r²SCAN predicts that the (011) surface of La2Cu4Zn5 (Fmmm) has a specific surface energy of 1.19 J m⁻².
r²SCAN gives the (100) surface of Sr2Ga2TaSbO10 (P2/c) (remark: may be polar) a specific surface energy of 1.16 J m⁻².
r²SCAN predicts that monoclinic In2Ge2O7 (31-2) (C2/m) has a specific surface energy of 1.18 J m⁻².
r²SCAN predicts that monoclinic Ba3Ca2Si2N6 (11-1) (C2/c) has a specific surface energy of 0.76 J m⁻².
r²SCAN predicts that the (114) surface of Sr2LuPt7P3 (I-4m2) has a specific surface energy of 1.19 J m⁻².
r²SCAN predicts that cubic Sc11Os4 (100) (Fm-3m) has a specific surface energy of 1.63 J m⁻².
r²SCAN predicts that orthorhombic ScHf5Si4 (021) (Amm2) has a specific surface energy of 2.16 J m⁻².
r2SCAN+rVV10 gives the (010) surface of Er2GaS (Cmcm) a specific surface energy of 0.97 J m⁻².
r²SCAN predicts that monoclinic MgBe2Te3 (33-1) (Cc) has a specific surface energy of 0.38 J m⁻².
r²SCAN predicts that hexagonal Zr5GaSb3 (10-10) (P6_3/mcm) has a specific surface energy of 1.21 J m⁻².
r²SCAN predicts that hexagonal Ta2GeC (10-10) (P6_3/mmc) has a specific surface energy of 1.99 J m⁻².
r2SCAN+rVV10 predicts that tetragonal ordered Cd0.2Zn0.8Te (001) (I-4m2) has a specific surface energy of 0.53 J m⁻².
r²SCAN gives monoclinic La3YSc4O12 (100) (Pm) a specific surface energy of 1.38 J m⁻².
r²SCAN predicts that the (211) surface of ScRu2Al (P4/mmm) has a specific surface energy of 2.24 J m⁻².
r²SCAN predicts that the (11-26) surface of LiNbO3-type ZnSnO3 (R3c) (remark: may be polar) has a specific surface energy of 1.64 J m⁻².
r²SCAN gives the (11-1) surface of AgGa(SO4)2 (C2/m) a specific surface energy of 0.52 J m⁻².
r²SCAN gives orthorhombic InV2O5 (023) (Cmcm) a specific surface energy of 0.84 J m⁻².
r²SCAN predicts that triclinic La2Sn2O7 (100) (P-1) has a specific surface energy of 0.83 J m⁻².
r2SCAN+rVV10 gives triclinic Ca4TiN4 (10-1) (P-1) a specific surface energy of 1.29 J m⁻².
r²SCAN gives rhombohedral HfZrTaW3 (11-26) (R3m) a specific surface energy of 3.09 J m⁻².
r²SCAN gives hexagonal Hf2CBi (0001) (P6_3/mmc) a specific surface energy of 0.85 J m⁻².
r2SCAN+rVV10 gives orthorhombic Cd3BeS4 (100) (Pmn2_1) a specific surface energy of 0.58 J m⁻².
r²SCAN predicts that cubic Ni6ZnSb (110) (Fm-3m) has a specific surface energy of 1.85 J m⁻².
r2SCAN+rVV10 gives triclinic ZnHPO4·H2O (001) (P1) a specific surface energy of 0.41 J m⁻².